DFT results

CdAs2O6 (P-31m), (10-12) surface by r2SCAN → surface energy 0.91 J/m²
niobium vanadium oxide Nb$_{7}$VO$_{20}$ (#71), (110) slab by r2SCAN → surface energy 0.52 J/m²
nickel boride NiB$_{4}$ (#166), (10$\bar{1}$4) slab, non-spin-polarized by r2SCAN → surface energy 2.16 J/m²
Ta$_{4}$Ir$_{4}$Sr$_{7}$NaO$_{24}$ (#1), (001) slab by r2SCAN → surface energy 1.38 J/m²
barium tin oxide Ba$_{5}$Sn$_{2}$O$_{9}$ (#12), (001) slab by r2SCAN → surface energy 0.60 J/m²
niobium selenide Nb$_{5}$Se$_{4}$ (#87), (120) slab by r2SCAN (remark: perhaps lowered by a distortion) → surface energy 0.73 J/m²
GeSi7 (R-3m), (11-23) surface by r2SCAN (remark: may be polar) → surface energy 1.46 J/m²
SiB4CP4 (Cm), (20-3) surface by r2SCAN+rVV10 (remark: may be polar) → surface energy 2.55 J/m²
Ac$_{3}$Ba$_{2}$O$_{2}$N$_{2}$H (#139), (001) slab by r2SCAN+rVV10 → surface energy 0.39 J/m²
o-hafnia (#29), (100) slab by r2SCAN → surface energy 1.70 J/m²
rhenium gold bismuth antimonide ReAu$_{5}$Bi$_{3}$Sb$_{9}$ (#147), (11$\bar{2}$1) slab by r2SCAN (remark: perhaps lowered by a distortion) → surface energy 0.58 J/m²
lanthanum indium nitride La$_{3}$InN$_{2}$ (#194), (0001) slab by r2SCAN → surface energy 0.85 J/m²
lithium ruthenium oxide LiRuO$_{2}$ (#12), (20$\bar{1}$) slab by r2SCAN → surface energy 1.30 J/m²
ReNb$_{3}$AgY$_{11}$O$_{28}$ (#1), (01$\bar{1}$) slab by r2SCAN → surface energy 0.86 J/m²
Sr$_{4}$GeTe$_{2}$ (#122), (001) slab by r2SCAN+rVV10 → surface energy 0.67 J/m²
AgRb$_{2}$SbO$_{4}$ (#123), (110) slab by r2SCAN (remark: may be polar) → surface energy 1.03 J/m²
Mn2FeSbO6 (P21/c), (101) surface by r2SCAN+U → surface energy 1.12 J/m²
TbYB4 (P6/mmm), (11-24) surface by r2SCAN+rVV10 → surface energy 2.21 J/m²
actinium tantalum oxide AcTaO$_{4}$ (#88), (114) slab by r2SCAN → surface energy 0.96 J/m²
potassium thorium iridium silicide K$_{5}$Th$_{4}$Ir$_{12}$Si$_{12}$ (#65), (010) slab by r2SCAN+rVV10 → surface energy 0.11 J/m²
IrCd$_{4}$ intermetallic (#229), (310) slab by r2SCAN → surface energy 0.98 J/m²
potassium cadmium telluride K$_{2}$Cd$_{3}$Te$_{4}$ (#15), (110) slab by r2SCAN+rVV10 → surface energy 0.32 J/m²
SrLaGaO4 (Cmcm), (001) surface by r2SCAN → surface energy 1.10 J/m²
lutetium pyrosilicate (Lu$_{2}$Si$_{2}$O$_{7}$) (#12), (110) slab by r2SCAN+rVV10 → surface energy 1.34 J/m²